Calculated properties

formula & system & theory & remark & lowest segregation energy, referenced to a substitutional site in bulk Ru (negative values favour segregation) [eV] \\
\hline
hcp Ru (10$\bar{1}$1)[1$\bar{2}$10] symmetric tilt grain boundary containing Nb & one segregated atom for every 0.66 nm² of boundary & RPBE & the same calculation in r2SCAN missed its lab check & -0.37 \\